Calculated properties

## BiSnAu (P3m1)
r2SCAN-L results
density of states N(E) averaged over approximately EF ± 0.2 eV: 0.479 states/eV per atom
mean carrier speed at the Fermi energy: 10.55 10⁵ m/s